Task: estimate the r²SCAN ΔSCF on HSE06 geometries result for a Si atom (bonded to 2 Si at 2.35 to 2.37 Å, 1 Ge at 2.39 Å and 1 Sb at 2.56 Å; bonded to the added Sb; 1.8 Å into the Si0.75Ge0.25 from the Si0.75Ge0.25/SiO2 interface at the channel's upper face) at a Si dangling bond (backed by one Ge, one O and one Si) with Sb in place of the Si (charge 0; 0.3 Å into the Si0.75Ge0.25 from the Si0.75Ge0.25/SiO2 interface at the channel's upper face) in a stack of HfO2/SiO2/Si0.75Ge0.25(001) (channel strained to Si) (remark: atoms' shifts narrowly missed their lab check; one small model of the interface; the alloy is an ordered stand-in; the frozen core made Si's shifts 12% too large in test molecules).
Answer: ΔEB(Si 2p) relative to the same atom in the defect-free system 0.04 eV

Q: What does r²SCAN with half a core hole give for an O atom (neighbours Ga at 1.92 Å (which has 4 O), Ga at 1.92 Å (4 O), Zn at 2.04 Å (5 O), Zn at 2.08 Å (4 O)) in Ga-Zn-O in the amorphous phase (Ga:Zn at. ratio 1:1) (defect-free, quenched sample 3, 1 eV broadening, energy scale calibrated to ZnO's measured peak) (remark: not checked against measurements; a learned potential made the glass)?
A: The X-ray absorption cross section at the single peak of the oxygen K edge is 1.71 Mb.

Q: What does DFT-r2SCAN give for diffusion of the pair of substitutional As and a vacancy on Si sites along the (103)[010] symmetric tilt grain boundary in C11b MoSi2 (remark: not checked against measurements)?
A: The segregation energy of the defect from the MoSi2 lattice interior (negative = trapped at the boundary) is -1.42 eV.

Q: What does r²SCAN-D4//ωB97X-D3(BJ) give for the reaction of WO(CH3O)2F2 with CH3OH to form WO(CH3O)3F and HF in the gas phase (remark: the same calculation in ωB97M-V missed its lab check on transition metals' reaction enthalpies)?
A: The enthalpy of reaction at 298 K is 21.8 kJ mol⁻¹.

Q: What does r²SCAN+rVV10 give for zincblende AlN with 2.08% of the cations replaced by Ca and 2.08% of the anions by O (stress-free, one quasi-random Al47CaN47O cell)?
A: The effective coordination number of oxygen is 3.5 and the mean bond length around O is 1.910 Å.

Task: estimate the B3LYP-D4/C-PCM result for the first transition state in aqueous cleavage of the Si-C bond of Si(CH3)(OH)2-CH3 (cluster model of a low-k organosilicate) by HF2⁻ (3 further explicit waters, etchant at 1 mol/L, associative path; at this point: Si-F forms).
Answer: Si–C distance to the leaving group 1.867 Å, imag. freq. (abs. value) 128 cm⁻¹, Si···F distance for the bond being formed 2.205 Å and angle between the incoming and leaving groups at the reaction center 84 deg

Q: What does LAK on r²SCAN geometries give for an O atom (bonded to 1 In and 2 Ga; 3.91 Å from the defect) at interstitial H (charge -1; as a hydroxyl; nearest metals Ga at 2.5 Å, Ga at 2.6 Å, In at 2.6 Å, Ga at 2.8 Å and In at 2.8 Å) in In-Ga-O in the amorphous phase (In:Ga at. ratio 1:2) (remark: such values missed their lab check; a learned potential made the glass; metals trap two of the electrons, and in HSE06 such forms are almost never as stable as charge +1; includes a lasting rearrangement of the glass)?
A: The electric quadrupole coupling constant C_Q of the O-17 nucleus is 4.33 MHz.

Q: What does DFT-r2SCAN give for the sulfur-bismuth pair (SSi–BiSi) in Si-I (in its lowest form at each charge)?
A: The charge-state transition level (1+/0) referenced to the VBM is 0.68 eV, the d(ET − EV)/dp, +1/0 level is -6 meV/GPa and the pressure dependence of the (+1/0) level depth below EC, d(EC − ET)/dP is -12 meV/GPa.

Q: What does ωB97M-V/SMD//B3LYP-D4 give for HF/H3PO4-induced Si–O scission in Si(OH)F2-OSi(OH)3 (a cluster mimicking SiO2) in aqueous medium (3 further explicit waters, etchant at 1 mol/L, its parts already together, associative path) (remark: this method missed its lab check)?
A: The activation free energy at 25 °C (largest rise from the reactants or any earlier minimum) is 37.4 kJ mol⁻¹ and the log10(k_Eyring/s⁻¹) per bond at 25 °C with 1 mol/L pre-associated etchant is 6.2.

Task: estimate the RPBE//r²SCAN+rVV10 result for the reaction 1/2 S2(g) → S(surface) on S-covered Nb(110) at a coverage of 1.1 S atoms/nm², starting from the clean surface (0.92 nm² cell) (remark: r2SCAN+rVV10 missed its lab check).
Answer: coverage-averaged reaction energy, 0 → this coverage -3.71 eV

Q: What does HSE06 on r²SCAN geometries give for an In atom (bonded to 6 O; 3.89 Å from the defect) at interstitial H (charge -1; as H on metal; nearest metals In at 1.9 Å, In at 2.0 Å, Zn at 2.7 Å, In at 3.2 Å and In at 3.4 Å) in In-Zn-O in the amorphous phase (In:Zn at. ratio 5:1) (remark: such values missed their lab check, which had only other elements; a learned potential made the glass; usually not the lowest form at this charge)?
A: The ¹¹⁵In C_Q is 213 MHz.

Q: What does HISS give for N on O's site near the interface of amorphous Al2O3 on amorphous InGaZnO4 (2.6 Å into the amorphous Al2O3 from interface 2, at a site bonded to 2 Al, Fermi level at the VBM of amorphous InGaZnO4, against N2 molecules and O2 molecules) (remark: one site in one model; includes a wider rearrangement of the stack; not converged with the cell's size; an unsure charge correction; its depth differs with its charge; not checked against measurements)?
A: The formation energy (q = +4) is -3.33 eV.

Q: What does RPBE//rev-vdW-DF2 give for the elementary step Al(CH3CH(CH2)CH3)2(EtCp)(ads) → Al(CH3CH(CH2)CH3)2(ads) + EtCp(ads) on Ni2Al3(10-11) (Al termination) (remark: an adsorbate's ring lies on the surface, and has nearly left its metal; the top lies below the separated reactants or products)?
A: The activation energy (Ea) relative to the adsorbed reactant state is -0.06 eV.

Q: What does G0W0@ωB97X-D3(BJ)//ωB97X-D3(BJ) give for gaseous CF3CH2OCF2CHF2 (name: 1,1,2,2-tetrafluoroethyl 2,2,2-trifluoroethyl ether)?
A: The ionization energy of occupied level 1, counted from the highest, degenerate levels grouped is 12.9 eV, the ionization energy of occupied level 2, counted from the highest, degenerate levels grouped is 13.5 eV, the ionization energy of occupied level 3, counted from the highest, degenerate levels grouped is 14.1 eV, the ionization energy of occupied level 4, counted from the highest, degenerate levels grouped is 15.4 eV, the ionization energy of occupied level 5, counted from the highest, degenerate levels grouped is 15.7 eV and the ionization energy of occupied level 6, counted from the highest, degenerate levels grouped is 15.8 eV.

Q: What does optB88-vdW//rev-vdW-DF2 give for the reaction Ni(CH3N(CH3)CH2CHN(CH3)CH3)Cl2* → NiCl2* + CH3N(CH3)CH2CHN(CH3)CH3* on Ni-terminated δ-Ni2Si(100) (axes b < a < c) (remark: the same calculation in rev-vdW-DF2 missed its lab check)?
A: The activation energy (Ea) relative to the adsorbed reactant state is 0.04 eV.

Q: What does rev-vdW-DF2 give for hydrogen adatom on hydrogen-precovered ruthenium (0001) (11.8 × 10¹⁴ preadsorbed atoms/cm²) (1.02 nm² cell)?
A: The total net Bader charge summed over the adsorbate atoms is -0.23 e, the adsorbate-induced work function change is -0.01 eV and the harmonic ν_max of the adsorbate is 1133 cm⁻¹.

Q: What does BEEF-vdW on rev-vdW-DF2 geometries give for an ordered monolayer of the amine C12H27N (R-NH2 → RNH2*, R = dodecyl) on clean Au(111) (remark: this kind of calculation missed its lab check; without the herringbone reconstruction; at one density or more, not every molecule is bonded to the surface)?
A: The energetically most favorable coverage on a per-molecule basis (out of 3.92, 4.58 and 5.49) is 5.49 molecules/nm².

Task: estimate the r²SCAN on HSE06 geometries result for the silicon-calcium pair (SiGa–CaGa) in beta-Ga2O3 (charge +1, spin 1/2, on the Ga site with 4 O at a mean 1.84 Å and the Ga site with 6 O at a mean 2.00 Å, about C1 symmetry, nucleus: O with 2 Ga at 1.91 to 2.06 Å and 1 Ca at 2.32 Å, with the most spin).
Answer: CQ(¹⁷O) -11.6 MHz and Voronoi spin population of the atom 0.724 electrons

Q: What does HSE06 on r²SCAN geometries give for a Zn atom (bonded to 4 O; 3.69 Å from the defect) at interstitial H (charge -1; as H on metal; nearest metals Zn at 1.7 Å, Zn at 1.8 Å, Zn at 2.8 Å, Zn at 3.1 Å and In at 3.5 Å) in In-Zn-O in the amorphous phase (In:Zn at. ratio 1:1) (remark: such values missed their lab check; a learned potential made the glass; usually not the lowest form at this charge)?
A: The zinc-67 quadrupolar coupling C_Q is 22.0 MHz.

Q: What does rev-vdW-DF2 give for the decomposition of surface-bound (CH3)3CNH2 to surface-bound (CH3)3CNH and H on Mo(110) with 10.7 coadsorbed CO per nm² (1.12 nm² cell) (remark: this method missed its lab check on clean surfaces' barriers; it binds differently on the clean surface)?
A: The transition-state destabilisation relative to the clean surface, both energies referenced to the gas (positive = less stable) is 1.54 eV.

Task: estimate the PBEsol on HSE06 geometries result for the yttrium-lanthanum pair (YHf–LaZr) in HfZrO4 (Pc, #7) (polar orthorhombic phase, Hf and Zr in alternate (001) planes, charge -1, spin 1/2, about C1 symmetry, nucleus: Zr with 7 O at 2.03 to 2.31 Å, 2.13 Å from the atom with the most spin) (remark: this charge is never the stable one; the sign means little, as η is near 1).
Answer: ⁹¹Zr quadrupole coupling constant CQ 33.7 MHz

Q: What does HSE06-D3(BJ) give for the band of the O-H stretch of hydrogen-bonded OH bonded to two Hf (4 modes per cell) on OH-terminated monoclinic HfO2(001) (7.6 bridging OH nm⁻²) (1.1 nm² cell) (remark: not checked against measurements)?
A: The surface-normal component of the infrared intensity per cell is 23 km/mol.

Q: What does RPBE give for a single Nb adatom at an A step (with a square microfacet) of Pt(111) (remark: the same calculation in r2SCAN+rVV10 missed its lab check on barriers; the adatom is metastable, as it's lower once it enters or rearranges the surface)?
A: The terrace hopping barrier, upper terrace is 0.118 eV, the Ea for hopping along the step foot is 0.914 eV, the step-descent barrier by hopping, from the upper step edge is 1.201 eV, the EES (hopping), descent saddle relative to terrace saddle is 0.959 eV, the interlayer diffusion barrier by the exchange (push-out) mechanism, from the upper step edge is 0.015 eV and the Schwoebel barrier for exchange at the step edge (descent saddle less terrace saddle) is -0.227 eV.

Task: estimate the PBEsol ΔSCF on HSE06 geometries result for a Hf atom (bonded to 8 O at 2.04 to 2.66 Å; 4.7 Å from the defect's centre; 0.7 Å into the orthorhombic Hf0.5Zr0.5O2 from the interface) at an O vacancy with added H (charge +3; 1.4 Å into the amorphous SiO2 from the interface) in a stack of orthorhombic Hf0.5Zr0.5O2(100)/amorphous SiO2 stack (remark: atoms' shifts narrowly missed their lab check; one small model of the interface; the alloy is an ordered stand-in; includes a wider rearrangement of the stack; atoms move off their sites; the passivant doesn't stay bonded at the defect; the frozen core made Hf's shifts 21% too large in test molecules).
Answer: Hf 4f core-level binding-energy shift relative to the mean line inside the defect-free orthorhombic Hf0.5Zr0.5O2 1.25 eV, ground-state part of the Hf 4f core-level binding-energy shift vs. the average line in pristine orthorhombic Hf0.5Zr0.5O2 1.16 eV and core-hole screening contribution to the Hf 4f BE shift, referenced to the average over interior sites of defect-free o-Hf0.5Zr0.5O2 0.09 eV